First-principles data

crystal & system & theory & remark & energy of co-adsorption of both molecules prior to reaction (exothermic negative) [eV] \\
\hline
a-SiO2 (4.1 F/nm²) & etch step (*O)SiF3 + HF(g) + NH3(g) → *OH + NH3(g) + SiF4(g) (HF breaking the last Si-O back bond, with NH3 as the proton's relay; once the site has reacted with 1 HF), at the Si that starts bonded to F at 1.56, F at 1.57, F at 1.57 and O at 1.61 Å, whose 1.61 Å bond breaks, 1.45 nm² cell & rev-vdW-DF2//r²SCAN+rVV10 & not checked against measurements; a lower adsorbed state, with the proton already passed, may exist; one patch of a glass that a learned potential made; one site of one small amorphous model; the surface is metastable, as it has a lower form & -1.25 \\